Simulation summary

1. NiCu₂Sn [Amm2], cell parameters taken from AgCu₂Sn: DFT-HSE06 near-Fermi-level density of states (DOS, window half-width ≈ 0.2 eV) 0.374 states/eV per atom
2. TaRh₂B₄ [Immm], [001] axis strained by +1.5%, remaining dimensions unchanged: HISS near-Fermi-level density of states (DOS, window half-width ≈ 0.2 eV) 0.167 states/eV per atom, energy relative to the unstrained structure 4.061 meV/atom, uniaxial stress (tension positive) 9.187 GPa
3. HfTi₃N₄ [Pmmm]: DFT-r2SCAN near-Fermi-level density of states (DOS, window half-width ≈ 0.2 eV) 0.383 states/eV per atom
4. Hf₂TiSe₄Te₂ [P3m1]: DFT (LDA) near-Fermi-level density of states (DOS, window half-width ≈ 0.2 eV) 0.271 states/eV per atom
5. NiTe (nickel(II) telluride) [R-3m], under uniaxial strain of +1% in the [1-100] direction: HSE06+D3(BJ) near-Fermi-level density of states (DOS, window half-width ≈ 0.2 eV) 0.471 states/eV per atom, average Fermi velocity 7.251 10⁵ m/s, energy relative to the unstrained structure 0.069 meV/atom, uniaxial stress (tension positive) 0.262 GPa
6. La2NiZn [Fm-3m], on the lattice of Y2NiZn: DFT-PBEsol near-Fermi-level density of states (DOS, window half-width ≈ 0.2 eV) 0.924 states/eV per atom, average Fermi velocity 3.898 10⁵ m/s, maximum local spin moment 0.000 Bohr magnetons, ħω_p (directional average) 5.692 eV, ρ0λ averaged over transport directions 8.098 10⁻¹⁶ Ω m²
7. Pt₂PdGe [Fmmm]: DFT-PBEsol (remark: doubtful: the average over energy may be far from the value at the Fermi level itself, and can even change the other way) near-Fermi-level density of states (DOS, window half-width ≈ 0.2 eV) 0.216 states/eV per atom
8. FeNiP [P-62m], +5.4% shear strain between [11-20] and [0001]: vdW-DF-C09 near-Fermi-level density of states (DOS, window half-width ≈ 0.2 eV) 0.726 states/eV per atom, spin polarization ratio near the Fermi energy -63.45 %, maximum local spin moment 1.449 Bohr magnetons
9. MgYIr₂Ga₂ [P-3m1], (0001)-plane biaxial strain: -2%: DFT-PBEsol near-Fermi-level density of states (DOS, window half-width ≈ 0.2 eV) 0.304 states/eV per atom, energy relative to the unstrained structure 12.93 meV/atom, half-trace of the in-plane stress tensor (compression negative) -6.288 GPa
10. Heusler MnRh₂Sn [Fm-3m]: optPBE-vdW near-Fermi-level density of states (DOS, window half-width ≈ 0.2 eV) 0.536 states/eV per atom, average Fermi velocity 4.030 10⁵ m/s, spin polarization ratio near the Fermi energy 2.66 %, maximum local spin moment 3.782 Bohr magnetons
11. Zr₃MoRu₂ [P4/mmm]: DFT (LDA) near-Fermi-level density of states (DOS, window half-width ≈ 0.2 eV) 0.694 states/eV per atom
12. In₄NAs₂Bi [P3m1]: DFT (LDA) near-Fermi-level density of states (DOS, window half-width ≈ 0.2 eV) 0.215 states/eV per atom
13. TiTa₂Nb₃ [P4/mmm], under uniaxial strain of +1.5% in the [110] direction: OFR2 near-Fermi-level density of states (DOS, window half-width ≈ 0.2 eV) 1.656 states/eV per atom, energy relative to the unstrained structure 1.236 meV/atom, uniaxial stress (tension positive) 1.435 GPa
14. Ba2ZnCd3Ge4 [C222], on the lattice of Ba2MgCd3Ge4: vdW-DF3-opt1 (remark: doubtful) near-Fermi-level density of states (DOS, window half-width ≈ 0.2 eV) 0.385 states/eV per atom
15. Sc2C [I41/amd], on the lattice of Sc2O: DFT-r2SCAN near-Fermi-level density of states (DOS, window half-width ≈ 0.2 eV) 0.553 states/eV per atom, ħω_p (directional average) 1.903 eV, in-plane Drude plasma frequency 1.722 eV, intraband plasma frequency ωp (E ∥ c) 2.220 eV, ρ0λ averaged over transport directions 30.79 10⁻¹⁶ Ω m², ρ0λ within the basal plane 30.70 10⁻¹⁶ Ω m²
16. V₅Mo [P4/mmm]: vdW-DF2 near-Fermi-level density of states (DOS, window half-width ≈ 0.2 eV) 1.638 states/eV per atom